The reaction O-H* + SiCl4 → O-SiCl3* + HCl on amorphous Al2O3 with 7.2 OH per nm² (1.11 nm² cell) was studied in r2SCAN+rVV10 (remark: this method missed its lab check on barriers; a lower path may exist; an adduct forms first, over the path's highest saddle; one patch of a glass that a learned potential made; the slab has a lower form), where its transition-state energy of an earlier step on adsorption (relative to the separated reactants) equals -0.45 eV.